Computed values

RPBE//r²SCAN+rVV10 gives hexagonal 4H-SiC(11-20), initially bare, with Br adsorbed at 3.7 per nm² (lateral cell area of 1.07 nm²) (remark: r2SCAN+rVV10 missed its lab check on level shifts) a shift of the vacuum level from the unmodified surface (against the potential deep in the slab) of 0.47 eV.
RPBE//r²SCAN+rVV10 gives GaN(10-10) whose top Ga and N atoms carry one NH2 and one H respectively, after adsorbing 8.1 HCl per nm² (lateral cell area of 0.99 nm²) a shift of the vacuum level from the unmodified surface (against the potential deep in the slab) of 1.73 eV.